Simulation summary

| Compound | Case | Theory | Remark | XPS chemical shift of Co 2p3/2 from the substrate component [eV] |
|---|---|---|---|---|
| bare Co(0001) | surface Co atom (bonded to 9 Co, and to Cl of the adsorbate; 0.1 Å above the adsorbate-free surface's top heavy atom) beside intact adsorbed SiMe3Cl, coverage 1.19 per nm² | RPBE ΔSCF on r2SCAN+rVV10 geometries | its lab check passed, but had no case like this; at best metastable, as a reacted form is lower; about the mean of a spin-split line | -0.19 |